DFT results

formula	case	theory	remark	log10 of the Eyring rate per bond in s⁻¹ (80 °C, 1 mol/L of etchant)
the aqueous cleavage of the Ge-Si bond of GeH(SiH3)F-SiH3 (a cluster model of SiGe) by HF	3 further explicit waters, etchant at 1 mol/L, associative path	LC-ωPBE-D3(BJ)/SMD//B3LYP-D4	this method missed its lab check; the change with temperature is unreliable; ωB97M-V's barriers for Ge and SiGe are far above those from measured etch rates	-12.9
Si–N bond cleavage by aqueous HF$_{2}$⁻ in the silicon nitride cluster model Si(OH)$_{3}$-NH$_{2}$	with 3 extra explicit water molecules and 1 M etchant, via an associative route	r2SCAN-D4/SMD//B3LYP-D4	this method missed its lab check; the change with temperature is unreliable; ωB97M-V's Si-N barriers are far below those from measured etch rates	8.7
aqueous oxidation of the Si-H bond of Si(OSiH3)3-H (a cluster model of silicon's native oxide) by HOCl	multistep oxidation in 1 M etchant with 3 extra explicit solvent waters	ωB97M-V/C-PCM//B3LYP-D4	this method missed its lab check; the change with temperature is unreliable	-8.6
HF-mediated W–O bond scission in the WO$_{3}$ model cluster WO$_{2}$(OH)-OWO$_{2}$OH in water	1 M etchant, 3 more waters treated explicitly, bond from the metal to the incoming group forms first	r2SCAN-D4/SMD//B3LYP-D4	this method missed its lab check; the change with temperature is unreliable; the metal has fewer neighbors than in many solids, so may react far more easily than its film; the metal may hold too few waters; ωB97M-V's barriers on metals are below measured ones; forms with a further bridge, which can be much lower, were left out	6.9